Task: estimate the PBEsol ΔSCF on r2SCAN geometries result for a nearest-neighbor Ti$_{\mathrm{Ga}}$–Ca$_{\mathrm{Ga}}$ pair in β-gallia (space group No. 12) (charge 0, on the Ga site with 6 O at 1.94 to 2.07 Å, atom: Ti with 6 O at 1.81 to 2.11 Å, part of the defect) (remark: such values missed their lab check, which had only other elements; less sure, as charge may have moved towards the hole).
Answer: Ti 2p BE shift referenced to the titanium-on-gallium defect with charge +1 -0.54 eV

Task: estimate the r2SCAN ΔSCF result for a Ti atom (bonded to 6 N at 1.98 to 2.37 Å; bonded to the added N; in the electrode's outer plane) at N on O's site (1.9 Å into the amorphous SiO2 from the electrode's outer plane) in a stack of amorphous SiO$_2$ capacitor with TiN(001) electrodes and 1.7 excess O atoms per nm² (remark: atoms' shifts narrowly missed their lab check; one small model of the interface).
Answer: Ti 2p binding energy shift with respect to the same atom without the defect 0.19 eV

Task: estimate the PBEsol ΔSCF on r2SCAN geometries result for a Ti atom (bonded to 4 N at 2.04 to 2.14 Å and 1 O at 2.23 Å; 3.3 Å from the defect's centre; in the electrode's outer plane) at Al on N's site (2.4 Å into the monoclinic ZrO2(010) from the electrode's outer plane) in a stack of MIM structure with a monoclinic ZrO$_2$(010) dielectric and TiN(001) electrodes (remark: atoms' shifts narrowly missed their lab check; one small model of the interface; the stack has a lower, rebuilt form; includes a wider rearrangement of the stack; atoms move off their sites; the stack's own moments are left out).
Answer: Ti 2p binding energy shift with respect to the same atom without the defect -0.37 eV, initial-state Ti 2p binding energy shift relative to the same atom in the defect-free structure -0.40 eV and final-state contribution to the Ti 2p core-level shift relative to the same atom without the defect 0.03 eV